DFT results

1. fluorinated α-Al2O3 (0001) surface with an F coverage of 10.2 nm⁻², reaction Al(NMe3)2* + 3 F* → Al vacancy + AlF3(NMe3)2(g) at a top Al atom (originally bonded to 3 F and 3 O), in a rebuilt form of the surface, 1.37 nm² cell: RPBE//r²SCAN+rVV10 (remark: not checked against measurements; a state may be metastable; the surface has many rebuilt forms, and lower ones may exist) etch product desorption energy 1.45 eV
2. surface-fluorinated monoclinic ZrO2(-111) (F coverage: 18.0 atoms/nm²), reaction Zr(NMe2)2* + 2 F* → Zr vacancy + ZrF2(NMe2)2(g) at a top Zr atom (originally bonded to 6 F; already out on the surface, 6.4 Å from its lattice site), in a rebuilt form of the surface, 1.33 nm² cell: r²SCAN+rVV10 (remark: not checked against measurements; includes a rearrangement of the surface; the surface has many rebuilt forms, and lower ones may exist; the surface is metastable, as it has a lower form) etch product desorption energy 3.18 eV
3. (001) SnF4, reaction Sn(en)* + 4 F* → Sn vacancy + SnF4(en)(g) (en = ethylenediamine) at a top Sn atom (originally bonded to 6 F), 1.65 nm² cell: RPBE//r²SCAN+rVV10 (remark: not checked against measurements) etch product desorption energy 1.61 eV
4. (100) ScF3 at the fivefold site, reaction Sc(OH)* + 2 F* → Sc vacancy + ScF2(OH)(g) at a top Sc atom (originally bonded to 5 F), 1.62 nm² cell: HSE06-D3(BJ)//r²SCAN+rVV10 (remark: not checked against measurements; includes a rearrangement of the surface; the vacancy's form may be peculiar to r2SCAN+rVV10) etch product desorption energy 5.87 eV
5. (111)-oriented β-PbF2 surface, reaction PbI2* → Pb vacancy + PbI2(g) at a top Pb atom (originally bonded to 7 F), 1.35 nm² cell: rev-vdW-DF2//r²SCAN+rVV10 (remark: not checked against measurements; may include a rearrangement of the surface; the vacancy's form may be peculiar to r2SCAN+rVV10) etch product desorption energy 2.63 eV
6. ZnF2(110) with one added ZnF2 unit, reaction Zn(Me2amd)* + F* → ZnF(Me2amd)(g) (Me2amd = N,N'-dimethylacetamidinate) at the added Zn atom (originally bonded to 5 F), 1.65 nm² cell: r²SCAN+rVV10 (remark: not checked against measurements) etch product desorption energy 2.98 eV
7. (01-12) FeF3 at the fivefold site, reaction Fe(acac)2* + F* → Fe vacancy + FeF(acac)2(g) at a top Fe atom (originally bonded to 5 F), 1.33 nm² cell: ωB97M-V//r²SCAN+rVV10 (remark: not checked against measurements; a state may be metastable; crowded by its periodic images) etch product desorption energy 4.46 eV
8. (111) SrF2, reaction Sr(en)* + 2 F* → Sr vacancy + SrF2(en)(g) (en = ethylenediamine) at a top Sr atom (originally bonded to 7 F), 1.29 nm² cell: rev-vdW-DF2//r²SCAN+rVV10 (remark: not checked against measurements) etch product desorption energy 5.67 eV
9. fluorinated (111) surface of cubic bixbyite Y2O3, 3.1 F atoms/nm², reaction Y(NMe2)2* + F* → Y vacancy + YF(NMe2)2(g) at a top Y atom (originally bonded to 3 O and 3 F), 1.94 nm² cell: r²SCAN+rVV10 (remark: not checked against measurements; a state may be metastable) etch product desorption energy 7.45 eV
10. CoCl2(10-14) with one added CoCl2 unit, reaction Co(Me2amd)* + Cl* → CoCl(Me2amd)(g) (Me2amd = N,N'-dimethylacetamidinate) at the added Co atom (originally bonded to 4 Cl), 1.49 nm² cell: HSE06-D3(BJ)//r²SCAN+rVV10 (remark: not checked against measurements; another spin state is close in energy) etch product desorption energy 1.84 eV
11. non-crystalline HfOF2, reaction Hf(TMEDA)* + 4 F* → Hf vacancy + HfF4(TMEDA)(g) (TMEDA = tetramethylethylenediamine) at a top Hf atom (originally bonded to 6 F), 1.39 nm² cell: r²SCAN+rVV10 (remark: not checked against measurements; one site of one small amorphous model) etch product desorption energy 2.99 eV